Calculated properties

At the DD-PBE0 on HSE06 geometries level, Tc replacing Ti (Tc(Ti)) in tetragonal STO (I4/mcm) (charge -1, spin 1, about C2h symmetry, nucleus: Ti with 6 O at 1.92 to 1.99 Å, 3.9 Å from the atom with the most spin, mean of 2 alike) (remark: not checked against measurements; some of the distortion may be the host's own; the sign means little, as η is near 1) shows a ⁴⁷Ti quadrupolar coupling constant of 2.30 MHz. According to DD-PBE0 on HSE06 geometries, Ti on Mg's site next to a vacancy of O in MgO (Fm-3m) (charge 0, spin 1, about C4v symmetry, nucleus: Ti with 5 O at 2.14 to 2.27 Å, part of the defect and with the most spin) (remark: not checked against measurements) has a ⁴⁷Ti quadrupolar coupling constant of -31.6 MHz. At the PBEsol on HSE06 geometries level, Ir on Ti's site in rutile TiO2 (P42/mnm) (charge +3, spin 1, about D2h symmetry, nucleus: Ti with 6 O at 1.91 to 2.09 Å, 3.65 Å from the atom with the most spin, mean of 4 alike) (remark: not checked against measurements; the ground state is unsure) shows a ⁴⁷Ti quadrupolar coupling constant of -19.8 MHz. At the PBEsol on HSE06 geometries level, a defect pair of Sr replacing Hf and Ti replacing Hf (Sr(Hf)–Ti(Hf)) in baddeleyite-type hafnia (charge -1, spin 1/2, about C1 symmetry, nucleus: Ti with 6 O at 1.84 to 2.17 Å, part of the defect, 2.85 Å from the atom with the most spin) (remark: not checked against measurements; this charge is never the stable one) shows a ⁴⁷Ti quadrupolar coupling constant of -22.4 MHz. At the DD-PBE0 on HSE06 geometries level, a defect pair of C replacing O and Ti replacing Ga (C(O)–Ti(Ga)) in β-gallium(III) oxide (charge 0, spin 1/2, on the Ga site with 6 O at a mean 2.00 Å and the O site with 3 Ga at a mean 1.87 Å, about Cs symmetry, nucleus: Ti with 1 C at 1.91 Å and 5 O at 1.92 to 2.15 Å, part of the defect, 1.91 Å from the atom with the most spin) (remark: not checked against measurements; this charge is never the stable one) shows a ⁴⁷Ti quadrupolar coupling constant of -45.9 MHz.